compound & symmetry & theory & result \\
\hline
Ir₃Sc₂Ti & P2/m, #10 & DFT-r2SCAN & density of states N(E) averaged over approximately EF ± 0.4 eV 0.515 states/eV per atom; maximum phonon frequency at Γ (simulation cell) 300.7 cm^-1 \\
Sc₂S₃ (scandium sesquisulfide) & P2₁/m, #11 & DFT-PBEsol & average ε∞ 7.819; static refractive index n(0) averaged over directions 2.796 \\